Calculated properties

Calculations on a Ga atom (with a share of the trapped electrons; neighbours O at 1.84, 1.93 and 2.10 Å; nearest metal Ga at 2.49 Å; 1.67 Å from the defect) at an O vacancy (charge 0; the missing O was bonded to 3 Ga; nearest metals Ga at 1.2 Å, Ga at 1.7 Å, Ga at 2.6 Å, Ga at 3.1 Å and Ga at 3.1 Å) in amorphous oxide of Ga and Zn in the atomic ratio 5:1 with LAK on r2SCAN geometries (remark: such values missed their lab check; a learned potential made the glass; includes a lasting rearrangement of the glass; the sign means little, as η is near 1) yield a ⁷¹Ga QCC (C_Q) of 28.4 MHz and a η (EFG) of 0.91.
With binary-encounter-Bethe (BEB) theory on G0W0 levels//ωB97X-D3(BJ), we obtain for gaseous Al(tBu)2 (name: bis(tert-butyl)aluminium) (remark: not checked against measurements) an electron-impact ionization rate constant (Maxwellian EEDF, Te = 2 eV) of 1.3e-15 m³/s, an electron-impact ionization rate constant (Maxwellian EEDF, Te = 3 eV) of 8.1e-15 m³/s, an electron-impact ionization rate constant (Maxwellian EEDF, Te = 5 eV) of 4.4e-14 m³/s and an electron-impact ionization rate constant (Maxwellian EEDF, Te = 10 eV) of 2.1e-13 m³/s.
Calculations on Ga on Al's site next to interstitial H in wurtzite AlN in P63mc (charge 0, spin 1/2, about Cs symmetry, nucleus: N with 3 Al at 1.88 to 1.92 Å, 1 Ga at 1.95 Å and 1 H at 2.12 Å, 2.12 Å from the atom with the most spin, mean of 2 alike) with r2SCAN on HSE06 geometries (remark: this charge is never the stable one; in a test radical the isotropic part was over 25% off the all-electron value) yield a ¹⁴N isotropic hyperfine coupling constant of 13.1 MHz and a ¹⁴N anisotropic hyperfine constant b (A∥ = a + 2b) of 3.57 MHz.
With optB86b-vdW on r2SCAN geometries, we obtain for Ni impurity in tungsten (W) in Pm3̄n (remark: the same calculation in r2SCAN missed its lab check) an equilibrium activation enthalpy of interstitial diffusion, with its most stable site as the zero of energy of 4.68 eV.
Calculations on Sr on La's site in hexagonal La2O3 in P-3m1 (net spin 1 μB at charge 0 and 0 μB at charge -1) with DFT-HSE06 (remark: the same atoms are lower as another defect; such energies were too low in their lab check) yield a vertical emission energy for radiative capture of an electron by the defect in charge state 0 of 3.69 eV.
With HSEsol, we obtain for a nearest-neighbor In_Sn–In_Sn pair in rutile tin dioxide in P4₂/mnm (lowest-energy configuration for each charge state) (remark: the supercell may bias an open shell's anisotropy; not checked against measurements) a lowest principal elastic dipole moment at charge 0 (positive sign: defect expands the lattice) of 3.2 eV, an intermediate eigenvalue of the elastic dipole tensor in charge state 0 (positive for lattice expansion) of 16.2 eV and an elastic dipole tensor, max. principal value (q = 0, > 0 for expansion) of 22.8 eV.
Calculations on SiH3(NMe2) adsorbed on bare amorphous HfO2 (adsorbed as the whole molecule, 0.84 per square nanometre) with ωB97M-V//r2SCAN+rVV10 (remark: not checked against measurements; one small patch, and a learned potential made the glass) yield an energy of adsorption, negative when adsorption is favorable of -2.20 eV.
With r2SCAN+rVV10, we obtain for the band of the rock of CH3 bonded to N (the 3rd highest in wavenumber of 3 such; 3 modes per cell) at the reacting site after the step O-Mo(NMe2)3* → O-MoH(NMe2)2* + MeN=CH2 (earlier: Mo(NMe2)4 binds at O-H and loses NMe2 as HNMe2) on (101) surface of α-cristobalite SiO₂ with 4.9 Q³ silanols/nm² (in-plane cell area of 1.6 nm²) (remark: such values missed their lab check in r2SCAN+rVV10; the product may have lower forms) a harmonic wavenumber of the lowest mode in the band of 1059 cm^-1 and a harmonic wavenumber of the highest mode in the band of 1084 cm^-1.